Simulation summary

C6H13Cl3CoN2 (space group P21) by r2SCAN+rVV10 shifted to the HSE06 gap => n∞ 1.62, ε_inf 2.63, refractive index at a wavelength of 589 nm 1.64, Δn(λ → ∞) 0.011, optical anisotropy Δn (589 nm) 0.012, Abbe number Vd 63
monoclinic IrO₉V₃ (space group C2/c, #15) by r2SCAN+U => number of electrons in occupied 5d states per Ir atom 6.7, centroid of the occupied Ir 5d PDOS (E_VBM = 0) -3.07 eV, number of electrons in occupied 3d states per V atom 2.9, centroid of the occupied V 3d PDOS (E_VBM = 0) -5.02 eV, number of electrons in occupied 2p states per O atom 4.8, centroid of the occupied O 2p PDOS (E_VBM = 0) -4.44 eV
trigonal F₆MnMoTl (space group P-31c, #163) by r2SCAN+U => magnetic moment per atom 0.9 μB/atom
tetragonal Hf₂Pt₉Zn (space group P4/mmm, #123) by r²SCAN => ⟨V_Bader⟩(Hf) 11.2 Å3, ⟨V_Bader⟩(Pt) 17.2 Å3, ⟨V_Bader⟩(Zn) 10.2 Å3
ZnMnIn2O6 (space group R3) by r2SCAN+U => distance to the convex hull 50 meV/atom, density ρ 6.67 g/cc
orthorhombic CsCuF₆La (space group Imma, #74) by r2SCAN+U => Bader partial charge averaged over Cs sites 0.93 e, Bader partial charge averaged over La sites 2.38 e, Bader partial charge averaged over Cu sites 1.42 e, Bader partial charge averaged over F sites -0.79 e
TiRhGe (space group Pnma) by r²SCAN => ε2 at 0.5 eV excluding the intraband (Drude) term 18, ε2 at 0.75 eV excluding the intraband (Drude) term 26, ε2 at 1 eV excluding the intraband (Drude) term 39, ε2 at 1.25 eV excluding the intraband (Drude) term 34, ε2 at 1.5 eV excluding the intraband (Drude) term 29, ε2 at 2 eV excluding the intraband (Drude) term 26
AuGe(PO4)2 (space group C2/m) by r²SCAN => calculated electronic band gap 0.8 eV
triclinic C₂₂H₃₂CdN₁₂O₁₀ (space group P-1, #2) by HSE06 => calculated electronic band gap 3.8 eV
orthorhombic N₄RhTi₆ (space group Cmcm, #63) by r²SCAN => ωp 3.11 eV, r.m.s. Fermi speed 2.85 ×10⁵ m/s, ρ0λ product 15.8 ×10⁻¹⁶ Ω m², lowest Drude plasma frequency 2.56 eV, maximum plasma frequency 3.62 eV, ρλ along the most favorable axis 12.8 ×10⁻¹⁶ Ω m²
triclinic C₁₂H₂₀CoN₁₀O₆ (space group P-1, #2) by r2SCAN+rVV10 => energy separation to the next valence band of the same spin 0.13 eV, separation of the valence-band edges of the two spin channels 0.49 eV
Ba8Ag5Au (space group I-4) by r²SCAN => shear modulus μ 5.4 GPa, Young's modulus E 14.9 GPa, Poisson coefficient 0.37, density ρ 5.58 g/cc, hydrostatic bulk modulus 19.3 GPa, universal anisotropy factor AU 3.7
Ba3NpZr2O9 (space group P-3m1) by r2SCAN+U => magnitude of the Np spin magnetic moment with spin-orbit coupling 2.44 μ_B
orthorhombic FeIrRuTa (space group Pmmm, #47) by r²SCAN => reflectivity for light of wavelength 450 nm 59 %, reflectivity for light of wavelength 550 nm 56 %, reflectivity for light of wavelength 633 nm 52 %, reflectivity for light of wavelength 650 nm 52 %
rhombohedral Ac₄Ir₂S (space group R-3m, #166) by r2SCAN+rVV10 => electronic density of states at the Fermi level N(EF) 0.15 per eV per atom
Zr4NiRu3 (space group Pmmm) by r²SCAN => elastic stiffness constant C44 74.8 GPa, elastic stiffness constant C55 64.7 GPa, elastic stiffness constant C66 65.2 GPa
hexagonal Ba₂Mg₂OSb₂ (space group P6₃/mmc, #194) by r2SCAN + spin-orbit coupling => spin splitting ΔEVB 0.00 meV, spin-splitting parameter α of the valence band 0.00 eV Å, CB spin splitting 0.00 meV, conduction-band spin-splitting coefficient α 0.00 eV Å
tetragonal InIrO₄ (space group I4₁md, #109) by r²SCAN => absorption cross section per particle volume (C_abs/V) for a small sphere immersed in water, 400 to 700 nm 15 μm²/μm³, absorption cross section per particle volume (C_abs/V) for a small sphere immersed in water, 700 to 1350 nm 11 μm²/μm³
rhombohedral Sc₂SnZn₁₆ (space group R3m, #160) by r²SCAN => electronic density of states at the Fermi level N(EF) 0.24 per eV per atom
UP2O6F2 (space group P-3m1) by r2SCAN+rVV10 => magnitude of the U spin magnetic moment with spin-orbit coupling 1.57 μ_B
monoclinic C₆H₃KN₂O₄ (space group Cc, #9) by r2SCAN+rVV10 => B/G ratio 2.60, compressional wave velocity 5.00 km/s, S-wave velocity VS 2.52 km/s, Debye-averaged speed of sound 2.82 km/s, Debye temperature (ΘD) 376 K, glass limit of κ_lat 1.1 W m⁻¹ K⁻¹
triclinic Au₂I₈KU (space group P-1, #2) by r2SCAN+rVV10 => centroid of the occupied U 5f PDOS (E_VBM = 0) -1.31 eV, number of electrons in occupied 5p states per I atom 5.2, centroid of the occupied I 5p PDOS (E_VBM = 0) -2.27 eV
orthorhombic As₂K₂LiV (space group Ibam, #72) by r2SCAN+rVV10 => magnetic moment at the V site 1.92 μ_B, magnetic moment at the As site -0.11 μ_B
rhombohedral Cl₁₂CoLa₇ (space group R-3, #148) by r2SCAN+rVV10 => Bader partial charge averaged over La sites 1.66 e, Bader partial charge averaged over Co sites -2.33 e, Bader partial charge averaged over Cl sites -0.77 e